DFT results

Calculations on PbB2SnO6 (R-3) with PW91 yield a formation energy of -2.1 eV per atom.

With SevenNet-0 (machine-learned potential), we obtain for TiWNb2Co8 (P3m1) a polycrystalline shear modulus in the Voigt-Reuss-Hill approximation of 49.60 GPa, a Young's modulus (Voigt–Reuss–Hill average) of 138.1 GPa, an elastic stiffness c11 of 302.6 GPa, an elastic stiffness c12 of 178.5 GPa, an elastic stiffness c13 of 165.0 GPa and an elastic stiffness c33 of 295.5 GPa.